| Formula | Space group | Case | Method | Calculated band gap [eV] |
|---|---|---|---|---|
| cubic N₂O₆Zn | Pa3̄, #205 | -0.8% uniaxial strain along [110] | HSE06@PBE | 5.5 |